Calculated properties

Formula & Case & Theory & Remark & Result \\
\hline
cubic CTa & $\mathrm{Nb_{Ta}}$ & r2SCAN meta-GGA & not checked against measurements & isotropic elastic dipole (positive for lattice expansion) 0.7 eV \\
GaP & $\mathrm{S_{P}}$, in its lowest form at each charge & r2SCAN meta-GGA & not checked against measurements & one third of the trace of the isotropic elastic dipole tensor, Tr(P)/3, in the +1 charge state with the Fermi energy at the valence-band edge (positive if the defect expands the lattice) 1.3 eV \\